Calculated properties

Within HSE06 on r2SCAN geometries, an O atom (bonded to 2 In and 1 Zn; to 3 In and 1 Zn without the defect; 3.02 Å from the defect) at interstitial H (charge +1; as a hydroxyl; nearest metals Zn at 2.2 Å, In at 2.5 Å, Zn at 2.5 Å, In at 2.5 Å and In at 2.6 Å) in amorphous oxide with a metal composition of In:Ga:Zn = 5:1:6 (remark: such values missed their lab check; a learned potential made the glass) is found to have a nuclear quadrupole coupling constant C_Q of ¹⁷O of 3.31 MHz. An O atom (bonded to 4 In at 2.10 to 2.19 Å) in amorphous oxide with a metal composition of In:Ga:Zn = 3:1:1 (melt-quench model no. 5, without defects) was studied in HSE06 on r2SCAN geometries (remark: such values missed their lab check; a learned potential made the glass), where its nuclear quadrupole coupling constant C_Q of ¹⁷O equals -1.40 MHz. An O atom (neighbours Ga at 1.87 Å (which has 4 O), Ga at 1.88 Å (2 O), Zn at 1.93 Å (4 O); 2.73 Å from the defect) at an O vacancy holding one H (charge -1; as H on metal; the missing O was bonded to 2 Ga and 2 Zn; nearest metals Ga at 1.1 Å, Ga at 1.7 Å, Zn at 2.3 Å, Zn at 2.4 Å and Zn at 3.5 Å) in amorphous ternary oxide containing gallium and zinc in a mole ratio of 1 to 1 was studied in LAK on r2SCAN geometries (remark: such values missed their lab check; a learned potential made the glass; metals trap two of the electrons), where its nuclear quadrupole coupling constant C_Q of ¹⁷O equals 5.44 MHz and its quadrupole asymmetry parameter η equals 0.60. Within r²SCAN, an O atom (bonded to 1 In and 2 Ga at 1.84 to 2.23 Å) in amorphous In-Ga-Zn oxide (In:Ga:Zn = 2:3:1) (defect-free, quenched sample 5) (remark: such values missed their lab check; a learned potential made the glass) is found to have a nuclear quadrupole coupling constant C_Q of ¹⁷O of 5.93 MHz and a quadrupole asymmetry parameter η of 0.24. Within r²SCAN, an O atom (bonded to 2 Ga and 1 Zn; 3.48 Å from the defect) at interstitial H (charge -1; as a hydroxyl; nearest metals Ga at 2.3 Å, Zn at 2.4 Å, In at 3.0 Å, Ga at 3.1 Å and In at 3.1 Å) in amorphous oxide with a metal composition of In:Ga:Zn = 1:1:2 (remark: such values missed their lab check; a learned potential made the glass; it may ionize in a larger cell; metals trap two of the electrons, and in HSE06 such forms are almost never as stable as charge +1) is found to have a nuclear quadrupole coupling constant C_Q of ¹⁷O of 4.63 MHz and a quadrupole asymmetry parameter η of 0.43. An O atom (bonded to 2 In and 2 Zn; 2.58 Å from the defect) at an O vacancy (charge +2; the missing O was bonded to 3 In and 1 Zn; nearest metals In at 2.0 Å, Zn at 2.2 Å, In at 2.4 Å, In at 2.5 Å and In at 3.5 Å) in amorphous In-Zn oxide (In:Zn = 1:1) was studied in HSE06 on r2SCAN geometries (remark: such values missed their lab check; a learned potential made the glass), where its nuclear quadrupole coupling constant C_Q of ¹⁷O equals 2.77 MHz. An O atom (bonded to 4 Zn at 1.91 to 2.03 Å) in amorphous ternary oxide containing indium and zinc in a mole ratio of 1 to 5 (melt-quench model no. 6, without defects) was studied in r²SCAN (remark: such values missed their lab check; a learned potential made the glass), where its nuclear quadrupole coupling constant C_Q of ¹⁷O equals 2.19 MHz and its quadrupole asymmetry parameter η equals 0.65. An O atom (of a hydroxyl; neighbours In at 2.16 Å (which has 5 O), In at 2.36 Å (7 O), In at 2.47 Å (6 O); H at 0.979 Å; 0.98 Å from the defect) at interstitial H (charge +1; as a hydroxyl; nearest metals In at 2.7 Å, In at 2.7 Å, In at 2.8 Å, In at 2.9 Å and In at 3.0 Å) in amorphous ternary oxide containing indium and gallium in a mole ratio of 3 to 1 was studied in LAK on r2SCAN geometries (remark: such values missed their lab check; a learned potential made the glass; includes a lasting rearrangement of the glass), where its nuclear quadrupole coupling constant C_Q of ¹⁷O equals -5.74 MHz and its quadrupole asymmetry parameter η equals 0.53. Within HSE06 on r2SCAN geometries, an O atom (bonded to 3 Ga at 1.86 to 2.11 Å) in amorphous ternary oxide containing gallium and zinc in a mole ratio of 1 to 5 (melt-quench model no. 6, without defects) (remark: such values missed their lab check; a learned potential made the glass) is found to have a nuclear quadrupole coupling constant C_Q of ¹⁷O of 4.06 MHz. An O atom (bonded to 4 In; 3.61 Å from the defect) at interstitial H (charge +1; as a hydroxyl; nearest metals In at 2.4 Å, In at 2.7 Å, In at 2.8 Å, In at 2.9 Å and In at 3.7 Å) in amorphous-phase In2O3 was studied in r²SCAN (remark: such values missed their lab check; a learned potential made the glass; the sign means little, as η is near 1), where its nuclear quadrupole coupling constant C_Q of ¹⁷O equals 1.57 MHz and its quadrupole asymmetry parameter η equals 0.91. An O atom (bonded to 2 In and 1 Ga; 2.25 Å from the defect) at an O vacancy (charge +2; the missing O was bonded to 1 In and 2 Ga; nearest metals Ga at 2.1 Å, In at 2.3 Å, Ga at 2.4 Å, Ga at 3.0 Å and In at 3.5 Å) in amorphous ternary oxide containing indium and gallium in a mole ratio of 1 to 1 was studied in HSE06 on r2SCAN geometries (remark: such values missed their lab check; a learned potential made the glass), where its nuclear quadrupole coupling constant C_Q of ¹⁷O equals 5.24 MHz. Within r²SCAN, an O atom (bonded to 4 In at 2.17 to 2.43 Å) in amorphous ternary oxide containing indium and zinc in a mole ratio of 5 to 1 (melt-quench model no. 6, without defects) (remark: such values missed their lab check; a learned potential made the glass) is found to have a nuclear quadrupole coupling constant C_Q of ¹⁷O of 2.79 MHz and a quadrupole asymmetry parameter η of 0.78. Within LAK on r2SCAN geometries, an O atom (bonded to 2 In, 1 Ga and 1 Zn; 2.90 Å from the defect) at an O vacancy (charge 0; the missing O was bonded to 1 In and 2 Zn; nearest metals Zn at 1.6 Å, In at 1.6 Å, Zn at 1.9 Å, Ga at 3.4 Å and Ga at 3.6 Å) in amorphous oxide with a metal composition of In:Ga:Zn = 1:2:1 (remark: such values missed their lab check; a learned potential made the glass; the sign means little, as η is near 1) is found to have a nuclear quadrupole coupling constant C_Q of ¹⁷O of -1.81 MHz. An O atom (bonded to 2 In, 1 Ga and 1 Zn at 1.89 to 2.23 Å) in amorphous oxide with a metal composition of In:Ga:Zn = 4:1:1 (melt-quench model no. 7, without defects) was studied in HSE06 on r2SCAN geometries (remark: such values missed their lab check; a learned potential made the glass), where its nuclear quadrupole coupling constant C_Q of ¹⁷O equals -1.89 MHz. Within HSE06 on r2SCAN geometries, an O atom (bonded to 2 In and 2 Ga; 3.89 Å from the defect) at an O vacancy (charge +2; the missing O was bonded to 3 In and 1 Ga; nearest metals In at 2.3 Å, Ga at 2.4 Å, In at 2.5 Å, In at 3.2 Å and Ga at 3.5 Å) in amorphous ternary oxide containing indium and gallium in a mole ratio of 2 to 1 (remark: such values missed their lab check; a learned potential made the glass) is found to have a nuclear quadrupole coupling constant C_Q of ¹⁷O of 3.16 MHz. An O atom (bonded to 1 In, 1 Ga and 1 Zn; 2.55 Å from the defect) at interstitial H (charge +1; as a hydroxyl; nearest metals Ga at 2.3 Å, Zn at 2.4 Å, Zn at 2.4 Å, Ga at 2.7 Å and Ga at 3.0 Å) in amorphous oxide with a metal composition of In:Ga:Zn = 1:4:1 was studied in HSE06 on r2SCAN geometries (remark: such values missed their lab check; a learned potential made the glass), where its nuclear quadrupole coupling constant C_Q of ¹⁷O equals 5.72 MHz. Within HSE06 on r2SCAN geometries, an O atom (bonded to 3 Ga; 2.57 Å from the defect) at an O vacancy holding one H (charge +1; as H on metal; the missing O was bonded to 3 Ga; nearest metals Ga at 1.8 Å, Ga at 2.0 Å, Ga at 2.1 Å, Ga at 3.1 Å and Ga at 3.6 Å) in amorphous ternary oxide containing indium and gallium in a mole ratio of 1 to 5 (remark: such values missed their lab check; a learned potential made the glass) is found to have a nuclear quadrupole coupling constant C_Q of ¹⁷O of 4.98 MHz. Within LAK on r2SCAN geometries, an O atom (bonded to 2 In and 1 Zn; 3.06 Å from the defect) at an O vacancy holding one H (charge -1; as H on metal; the missing O was bonded to 1 In and 2 Zn; nearest metals Zn at 1.2 Å, In at 1.8 Å, Zn at 2.0 Å, Zn at 3.2 Å and Zn at 3.3 Å) in amorphous oxide with a metal composition of In:Ga:Zn = 2:1:3 (remark: such values missed their lab check; a learned potential made the glass; it may ionize in a larger cell; metals trap two of the electrons, and in HSE06 such forms are almost never as stable as charge +1) is found to have a nuclear quadrupole coupling constant C_Q of ¹⁷O of 4.76 MHz. Within HSE06 on r2SCAN geometries, an O atom (neighbours Ga at 1.84 Å (which has 4 O), Zn at 1.91 Å (4 O), Zn at 1.91 Å (4 O); 3.47 Å from the defect) at an O vacancy with one H 4.1 Å away (charge -1; as H on metal; the missing O was bonded to 2 Ga and 1 Zn; the metals nearest to the vacant site are In at 2.0 Å, In at 2.1 Å, In at 2.4 Å, Ga at 2.8 Å and Ga at 3.5 Å) in amorphous-phase InGaZnO4 (remark: such values missed their lab check; a learned potential made the glass; it may ionize in a larger cell; metals trap two of the electrons, and in HSE06 such forms are almost never as stable as charge +1) is found to have a nuclear quadrupole coupling constant C_Q of ¹⁷O of 4.71 MHz and a quadrupole asymmetry parameter η of 0.66. An O atom (bonded to 3 In and 1 Zn; to 2 In and 2 Zn without the defect; 1.91 Å from the defect) at an O vacancy holding two H (charge +2; as one H on metal and a hydroxyl; the missing O was bonded to 1 In and 3 Zn; nearest metals Zn at 1.7 Å, In at 1.9 Å, Zn at 2.2 Å, Zn at 2.7 Å and In at 3.3 Å) in amorphous ternary oxide containing indium and zinc in a mole ratio of 1 to 2 was studied in r²SCAN (remark: such values missed their lab check; a learned potential made the glass), where its nuclear quadrupole coupling constant C_Q of ¹⁷O equals 2.85 MHz and its quadrupole asymmetry parameter η equals 0.83. An O atom (bonded to 2 In, 1 Ga and 1 Zn at 1.90 to 2.19 Å) in amorphous oxide with a metal composition of In:Ga:Zn = 2:1:2 (melt-quench model no. 6, without defects) was studied in r²SCAN (remark: such values missed their lab check; a learned potential made the glass), where its nuclear quadrupole coupling constant C_Q of ¹⁷O equals -1.24 MHz and its quadrupole asymmetry parameter η equals 0.85. Within HSE06 on r2SCAN geometries, an O atom (bonded to 1 In and 2 Zn at 1.82 to 2.12 Å) in amorphous oxide with a metal composition of In:Ga:Zn = 1:3:2 (melt-quench model no. 8, without defects) (remark: such values missed their lab check; a learned potential made the glass) is found to have a nuclear quadrupole coupling constant C_Q of ¹⁷O of -2.61 MHz. An O atom (bonded to 1 In and 2 Ga at 1.85 to 2.12 Å) in amorphous oxide with a metal composition of In:Ga:Zn = 5:1:3 (melt-quench model no. 5, without defects) was studied in HSE06 on r2SCAN geometries (remark: such values missed their lab check; a learned potential made the glass), where its nuclear quadrupole coupling constant C_Q of ¹⁷O equals 5.52 MHz. Within LAK on r2SCAN geometries, an O atom (bonded to 1 In and 3 Zn; 3.69 Å from the defect) at interstitial H (charge -1; as a hydroxyl; nearest metals Zn at 2.2 Å, Zn at 2.4 Å, Zn at 2.5 Å, Zn at 2.5 Å and Zn at 2.6 Å) in amorphous In-Zn oxide (In:Zn = 1:3) (remark: such values missed their lab check; a learned potential made the glass; it may ionize in a larger cell; metals trap two of the electrons, and in HSE06 such forms are almost never as stable as charge +1) is found to have a nuclear quadrupole coupling constant C_Q of ¹⁷O of -0.90 MHz.